Compound, Symmetry, Case, Method, Calculated smallest direct gap [eV]
CsKLi2ZrSe4, P2, -3% uniaxial strain along [100], DD-PBE0, 4.190
Ga2Lu2P2SbAs, P2, lattice fixed to that of In2Ga2P2SbAs, HSE06, 1.227
MgPb2Se3, P-3m1, -1.2% biaxial strain in the (0001) plane, B3LYP, 1.589
W2GaAlLu2O12, P-3, -, DD-r²SCANH, 6.015